Calculated properties

Task: estimate the DFT (r2SCAN) result for orthorhombic Ba2LaRuS3O3 in No. 42.
Answer: ⟨dNN⟩ for S 2.404 Å

Q: What does DFT (PBEsol) give for Ba2SiS5 in Cm?
A: The ⟨dNN⟩ for S is 2.101 Å.

Task: estimate the HSE06+D3 result for monoclinic Ti2SeS5 in No. 6.
Answer: ⟨dNN⟩ for S 2.215 Å and ⟨dNN⟩ for Se 2.165 Å

Q: What does hybrid DFT (HSE06) give for Cs2CaZn2S4 in C2/m?
A: The ⟨dNN⟩ for S is 2.360 Å.

Task: estimate the r²SCAN+D3(BJ) result for monoclinic In2Ga2TeS5 in No. 8.
Answer: ⟨dNN⟩ for S 2.289 Å and ⟨dNN⟩ for Te 2.575 Å

Q: What does hybrid DFT (HSE06) give for monoclinic BaTa2Se2S4 in No. 8?
A: The ⟨dNN⟩ for S is 2.364 Å and the ⟨dNN⟩ for Se is 2.400 Å.

Q: What does hybrid DFT (HSE06) give for monoclinic Cs2CaZn2Se3S in No. 8?
A: The ⟨dNN⟩ for S is 2.441 Å and the ⟨dNN⟩ for Se is 2.455 Å.

Q: What does hybrid DFT (HSE06) give for orthorhombic Li2SOH2 in No. 31?
A: The ⟨dNN⟩ for S is 1.339 Å.